Computed values

According to DFT-LDA, a neutral P-site vacancy (site 1 of 4) in Al5 As1 P4 in R3m (relative to the pure elements, supercell of 30 atoms) has a formation energy of 4.21 eV.

According to GGA-PBEsol, a neutral Na-on-Au antisite in Au2Na in Fd-3m (24-atom cell, Na-rich) has a formation energy of 0.06 eV.

According to r²SCAN, a neutral Mg-site vacancy (site 2 of 2) in Ge1 Mg2 N4 Si1 in I-4 (relative to the pure elements, supercell of 40 atoms) has a formation energy of 6.77 eV.

According to SevenNet-0 (machine-learned potential), the neutral O interstitial in Pd in Fm-3m (relative to the pure elements, supercell of 27 atoms) has a formation energy of 0.71 eV.

According to r²SCAN, a neutral Sn-on-Ge antisite defect (site 1 of 6) in Ge3 Si2 Sn1 in P3m1 (relative to the pure elements, supercell of 48 atoms) has a formation energy of 0.24 eV.

At the PBE+D3 level, a neutral As-site vacancy (3-fold site) in As2 B1 In1 in P3m1 (relative to the pure elements, supercell of 36 atoms) (remark: doubtful: it includes the strain energy of another functional's geometry) shows a formation energy of -1.06 eV.

According to optB88-vdW, a neutral Pt-on-Ge antisite defect (7-fold site) in Ge2 Pd1 Pt1 in P2_1 (relative to the pure elements, supercell of 32 atoms) (remark: doubtful: it includes the strain energy of another functional's geometry) has a formation energy of 0.12 eV.

At the PBE+D3(BJ) level, the neutral H interstitial in beta-Si3N4 in P6_3/m (nitrogen-rich, 28 atoms/cell) (remark: doubtful: it includes the strain energy of another functional's geometry) shows a formation energy of 3.70 eV.

According to r²SCAN, a neutral O-site vacancy (next to 3 Sn) in O8 Si1 Sn3 in R-3 (relative to the pure elements, supercell of 24 atoms) (remark: doubtful: it includes the strain energy of another functional's geometry) has a formation energy of 3.96 eV.

At the GGA-PBEsol level, a neutral Si-on-Ni antisite defect in Mn1 Ni2 Si1 in Fm-3m (relative to the pure elements, supercell of 32 atoms) shows a formation energy of 1.33 eV.

According to WC, a neutral Mg-site vacancy in Ag1 Mg2 Pt1 in P4/mmm (relative to the pure elements, supercell of 32 atoms) (remark: doubtful: it includes the strain energy of another functional's geometry) has a formation energy of 2.27 eV.

At the r²SCAN level, a neutral C-on-N antisite defect in C1 Hf2 N1 in R-3m (relative to the pure elements, supercell of 28 atoms) shows a formation energy of 1.66 eV.

According to SevenNet-0 (machine-learned potential), a neutral Cu-site vacancy in Cu1 Ti2 W2 in Cm (relative to the pure elements, supercell of 25 atoms) (remark: doubtful: it relaxed to a cell whose proportions differ from the given one's by over 8%) has a formation energy of 1.61 eV.

According to PBE+D3, a neutral As vacancy in Ga4As3P in P-43m (32-atom cell, from the pure elements) (remark: doubtful: it includes the strain energy of another functional's geometry) has a formation energy of 3.38 eV.

According to PBE+D3(BJ), a neutral Se interstitial in ZrSe3 in P21/m (32-atom cell, Se-rich) has a formation energy of 1.57 eV.

According to MACE-MPA-0 (machine-learned potential), a neutral Al-on-Mg antisite defect in Al2 Mg1 in P-3m1 (aluminum-rich, 27 atoms/cell) has a formation energy of 0.02 eV.